First-principles data

When MgHgS2 [R-3m] is calculated with r2SCAN + SOC, the valence-band spin splitting is 0.00 meV, the α (VB spin splitting) is 0.00 eV Å, the CB spin splitting is 0.00 meV and the conduction-band spin-splitting coefficient α is 0.00 eV Å.
When ScZrAs [P4/nmm] is calculated with r²SCAN, the ΔHf is -1.04 eV/atom.